Simulation summary

[PET-OMat-S (machine-learned potential)] K₃Ir₂O₆ (#148), Ba_K center, 1/12 substitution: energy of substitution = -2.1 eV